1. surface-hydroxylated m-ZrO$_2$(-111) (4.5 OH_br/nm²), surface Zr atom (bonded to 6 O and H; 1.6 Å below the adsorbate-free surface's top heavy atom; one of 2 alike) beside intact adsorbed SiH4, areal coverage of 0.75 per square nanometer: r2SCAN+rVV10 (remark: a bond of the surface opens) minimum bond distance r$_{min}$(Zr–O) 2.03 Å, Zr-O bond length (max) 2.29 Å, d(Zr–H) 2.22 Å